{"compound": "Ga1 Hf4 N2 Ni1", "space_group": "P6̄m2", "method": "r2SCAN", "ΔE_f [eV per atom]": -1.2}